CaZn2Ge2 (space group C2/m, No. 12)
functional: DFT-r2SCAN
average nearest-neighbor distance at the 16-coordinate Ca site: 3.326 Å